When Au2La2Ni3Pd2 (space group Fmm2, No. 42) is calculated with r²SCAN, the ρ is 11.07 g/cm3, the average nearest-neighbor distance is 2.711 Å, the lattice parameter a is 5.221 Å, the lattice parameter b is 13.40 Å, the cell parameter along the c axis is 9.094 Å and the average bond length from Pd to its 11 closest atoms is 2.920 Å. We ran r²SCAN on ordered Cd0.25Hg0.75S (space group Amm2, No. 38) and found that its ρ is 6.409 g/cm3, its average nearest-neighbor distance is 2.518 Å, its lattice parameter a is 4.227 Å, its lattice parameter b is 10.21 Å, its cell parameter along the c axis is 10.12 Å and its average bond length from Hg to its 4 closest atoms is 2.577 Å. We ran rev-vdW-DF2 on BiCu2F8 (space group C2/m, No. 12) and found that its ρ is 5.416 g/cm3, its average nearest-neighbor distance is 1.932 Å, its lattice parameter a is 9.598 Å, its lattice parameter b is 7.147 Å, its cell parameter along the c axis is 4.370 Å and its conventional unit-cell parameter β is 93.16 degrees. We ran r²SCAN on BaO9Sr2V3 (space group P-3m1, No. 164) (remark: doubtful: the cells may be in different spin or electronic states, so their differences needn't come from the stated change) and found that its ρ is 5.861 g/cm3 and its average nearest-neighbor distance is 2.084 Å. When BCCoGd (space group Cc, No. 9) is calculated with PBEsol, the ρ is 7.896 g/cm3, the average nearest-neighbor distance is 1.872 Å, the lattice parameter a is 5.285 Å, the lattice parameter b is 5.280 Å, the cell parameter along the c axis is 7.315 Å and the conventional unit-cell parameter β is 99.96 degrees. When ordered LaAl0.5Ga0.5O3 (space group P21/c, No. 14) is calculated with PBEsol, the ρ is 6.953 g/cm3, the average nearest-neighbor distance is 2.009 Å, the lattice parameter a is 5.450 Å, the lattice parameter b is 5.404 Å, the cell parameter along the c axis is 9.371 Å and the conventional unit-cell parameter β is 125.5 degrees. When Ba2Sr2Au2O (space group I4/mmm) is calculated with r²SCAN, the ρ is 6.407 g/cm3, the average nearest-neighbor distance is 2.832 Å, the lattice parameter a is 5.206 Å, the cell parameter along the c axis is 16.44 Å, the average bond length from Ba to its 2 closest atoms is 2.603 Å and the average bond length from Sr to its 2 closest atoms is 3.004 Å. When ordered Cs1.5Rb0.5IrClBr5 (space group Pmm2, No. 25) is calculated with r²SCAN, the ρ is 4.822 g/cm3, the average nearest-neighbor distance is 2.736 Å, the lattice parameter a is 7.518 Å, the lattice parameter b is 7.543 Å, the cell parameter along the c axis is 10.56 Å and the average bond length from Cs to its 12 closest atoms is 3.771 Å. We ran r²SCAN on Au2Ba4Cu (space group C2/m, No. 12) and found that its ρ is 6.026 g/cm3, its average nearest-neighbor distance is 2.985 Å, its lattice parameter a is 15.47 Å, its lattice parameter b is 4.987 Å, its cell parameter along the c axis is 8.413 Å and its conventional unit-cell parameter β is 121.3 degrees. We ran HSE06 on AlCuSSe (space group Ama2, No. 40) and found that its ρ is 4.124 g/cm3, its average nearest-neighbor distance is 2.309 Å, its lattice parameter a is 7.745 Å, its lattice parameter b is 7.736 Å, its cell parameter along the c axis is 10.84 Å and its average bond length from Se to its 4 closest atoms is 2.430 Å. We ran r²SCAN on MgZnSiO4 (space group Imma) and found that its ρ is 4.398 g/cm3, its average nearest-neighbor distance is 1.849 Å, its lattice parameter a is 5.625 Å, its lattice parameter b is 5.755 Å, its cell parameter along the c axis is 8.480 Å and its average bond length from Si to its 6 closest atoms is 1.829 Å. We ran PBEsol on MnPdNi3 (space group C2) and found that its ρ is 9.479 g/cm3, its average nearest-neighbor distance is 2.459 Å and its average bond length from Mn to its 12 closest atoms is 2.590 Å. When NbVO5 (space group P-1) is calculated with r²SCAN, the ρ is 4.093 g/cm3, the average nearest-neighbor distance is 1.748 Å, the lattice parameter a is 5.440 Å, the lattice parameter b is 5.441 Å, the cell parameter along the c axis is 6.424 Å and the average bond length from Nb to its 6 closest atoms is 2.026 Å. We ran HSE06 on As3Be2PPbSn (space group P1, No. 1) and found that its ρ is 5.682 g/cm3, its average nearest-neighbor distance is 2.313 Å, its lattice parameter a is 5.582 Å, its lattice parameter b is 5.584 Å, its cell parameter along the c axis is 6.861 Å and its average bond length from Sn to its 4 closest atoms is 2.591 Å. We ran r²SCAN on Al2GaIn3P6 (space group Cm, No. 8) and found that its ρ is 3.942 g/cm3, its average nearest-neighbor distance is 2.427 Å, its lattice parameter a is 17.55 Å, its lattice parameter b is 4.014 Å, its cell parameter along the c axis is 8.030 Å and its conventional unit-cell parameter β is 103.2 degrees. We ran r²SCAN on Ti3MnCo4 (space group Im-3m) and found that its ρ is 7.002 g/cm3, its average nearest-neighbor distance is 2.557 Å, its lattice parameter a is 5.906 Å, its average bond length from Ti to its 8 closest atoms is 2.557 Å and its average bond length from Mn to its 8 closest atoms is 2.557 Å.